DFT results

Ba2CrWO6 in I4/mmm, at 600 K / r2SCAN+U / phonon frequency at 50% of cumulative κ$_{lat}$ (grain size 100 nm): 85 cm^-1 / phonon frequency at 90% of cumulative κ$_{lat}$ (grain size 100 nm): 345 cm^-1